HfSeTe (space group P3m1, #156), 6 GPa by DFT (LDA) => DOS near EF (about ±0.2 eV) 0.302 states/eV per atom
Ti3InN (space group Pm-3m), +4.5% uniaxial strain along [001] by DFT (LDA) => uniaxial normal stress (compression negative) 4.164 GPa
CaCdPH (space group R-3m) by B3PW91 => V/N 19.1 A^3/atom
Bi4SnSe7 (space group P-3m1, #164), fixed SnBi4S7 cell by rVV10 => lowest zone-center optical phonon frequency (negative if imaginary) 28.25 1/cm